Calculated properties

| formula | case | theory | remark | minimum segregation energy over all sites, relative to a substitutional site in bulk TiSi2 (negative if bound) [eV] |
|---|---|---|---|---|
| Ru-for-Ti substitution at the (131) twin interface in TiSi2 with the C54 structure | 1 solute atom per 0.73 nm², axes chosen with a < b < c | DFT (PBEsol) | not checked against measurements | -0.24 |